Task: estimate the r²SCAN+rVV10 result for CsZnP (space group P4/nmm).
Answer: magnetic moment 0.00 Bohr magnetons per atom

Task: estimate the r²SCAN+rVV10 result for HfGeTe₄ (space group Cmc2₁).
Answer: magnetic moment 0.00 Bohr magnetons per atom

Task: estimate the PBEsol result for NaAl2B4 (space group Immm).
Answer: magnetic moment 0.00 Bohr magnetons per atom

Q: What does r2SCAN give for MgRhH (space group I4/mmm)?
A: The magnetic moment is 0.00 Bohr magnetons per atom.

Q: What does r2SCAN give for Sr2BiScO6 (space group R-3)?
A: The magnetic moment is 0.00 Bohr magnetons per atom.

Task: estimate the r2SCAN result for BaSm₂PdO₅ (space group P4/mbm) (remark: 4f moments left out).
Answer: magnetic moment 0.00 Bohr magnetons per atom

Q: What does r2SCAN give for HfCuSn (space group P6₃mc)?
A: The magnetic moment is 0.00 Bohr magnetons per atom.

Task: estimate the r²SCAN+rVV10 result for LiPa3S8 (space group Amm2).
Answer: magnetic moment 0.00 Bohr magnetons per atom

Q: What does r2SCAN give for Fe₃SiH (space group Pm3̄m)?
A: The magnetic moment is 1.50 Bohr magnetons per atom.

Task: estimate the r²SCAN+rVV10 result for LiLaIn₂I₆ (space group R3).
Answer: magnetic moment 0.00 Bohr magnetons per atom

Q: What does r2SCAN give for NbWS (space group P4/nmm)?
A: The magnetic moment is 0.00 Bohr magnetons per atom.

Task: estimate the r2SCAN result for Sc₂ON (space group Pmmn).
Answer: magnetic moment 0.00 Bohr magnetons per atom

Task: estimate the r²SCAN+rVV10 result for SrAgTeF (space group P4/nmm).
Answer: magnetic moment 0.00 Bohr magnetons per atom

Q: What does r2SCAN give for AgNbS₂ (space group R3m)?
A: The magnetic moment is 0.00 Bohr magnetons per atom.

Q: What does r²SCAN+D4 give for HfSeS₂ (space group P2₁/m)?
A: The magnetic moment is 0.00 Bohr magnetons per atom.

Q: What does r2SCAN give for TiPN₃ (space group Cmc2₁)?
A: The magnetic moment is 0.00 Bohr magnetons per atom.

Task: estimate the r²SCAN+rVV10 result for Hg3OI (space group C2/m).
Answer: magnetic moment 0.00 Bohr magnetons per atom

Q: What does r2SCAN give for BeZn₂AsP (space group R3m)?
A: The magnetic moment is 0.00 Bohr magnetons per atom.

Q: What does r2SCAN give for C15 CaIr₂ (space group Fd3̄m)?
A: The magnetic moment is 0.15 Bohr magnetons per atom.

Task: estimate the r2SCAN result for CdZn(SCN)₄ (space group I4̄).
Answer: magnetic moment 0.00 Bohr magnetons per atom

Q: What does r2SCAN give for Cs₄ZrTe₃Se (space group Pnma)?
A: The magnetic moment is 0.00 Bohr magnetons per atom.

Task: estimate the r²SCAN+rVV10 result for Cs₂PdBr₆ (space group I4/mmm).
Answer: magnetic moment 0.00 Bohr magnetons per atom

Q: What does PBE give for Li2BC (space group R3m)?
A: The magnetic moment is 0.00 Bohr magnetons per atom.

Task: estimate the r2SCAN result for MgSc2Te4 (space group Fd-3m).
Answer: magnetic moment 0.00 Bohr magnetons per atom